GGA-PBEsol predicts that a Pdᵢ× center in Ca₂Pd₄AlGe₃ (space group P4̄m2) (30-atom cell) has a density of states within about 0.4 eV of the Fermi level of 0.475 states/eV per atom.
sX-LDA gives a (112̄0)-oriented Sr₂Au₂PAs surface (space group P6̄m2) (8.8 Å film) (remark: doubtful: it includes the strain energy of another functional's geometry) a surface energy of 0.8 J/m2.